At the r2SCAN+rVV10 level, a free-standing (010) film of 8 cation layers cut from polar orthorhombic (Pca21) ZrO2 (polar axis c, in-plane lattice relaxed, with areas as cut, bare) (remark: not checked against measurements) shows a γ_surf (mean of both faces) of 2.08 J m-2, a ΔE_tot w.r.t. the bulk P21/c phase of 470.2 meV per cation, a bulk energy of the parent phase with respect to monoclinic P21/c bulk of 34.8 meV per cation and an absolute vacuum-level difference between the two surfaces of 0.00 eV.
According to r2SCAN on r2SCAN+rVV10 geometries, an m-HfO2 (100) slab in vacuum (P21/c, 6 cation layers) (2×1 cell, bare) (remark: not checked against measurements) has a γ_surf (mean of both faces) of 1.97 J m-2, a ΔE_tot w.r.t. the bulk P21/c phase of 556.1 meV per cation and an absolute vacuum-level difference between the two surfaces of 0.00 eV.
At the PBEsol on r2SCAN+rVV10 geometries level, an m-Hf0.5Zr0.5O2 (010) slab in vacuum (P21/c, 6 cation layers) (Hf and Zr in alternate planes, with 1 × (3 O replaced by 2 N) on each face per 27 Å² cell) (remark: not checked against measurements) shows a γ_surf (mean of both faces, relative to the crystal and free NH3 and H2O at 0 K) of 4.66 J m-2, an E_form referenced to monoclinic P21/c bulk and free molecular NH3 and H2O at 0 K of 1286.7 meV per cation, a reaction energy per 3 O replaced by 2 N in the bare film, consuming NH3 and releasing H2O (negative if favorable) of 5.406 eV and an absolute vacuum-level difference between the two surfaces of 1.91 eV.